First-principles data

r2SCAN+rVV10 run on p(2×2) asymmetric-dimer reconstruction of clean Ge(100), surface Ge atom (bonded to H and 3 Ge; 0.4 Å below the adsorbate-free surface's top heavy atom) beside the adsorbed product of the step N2H4 → NHNH2* + H* (N2H4 dissociates at a bond to H), coverage 0.78 per nm² (remark: the product may have lower forms) finished: Ge–H bond length = 1.55 Å, d_min(Ge–Ge) = 2.45 Å, longest Ge–Ge bond = 2.58 Å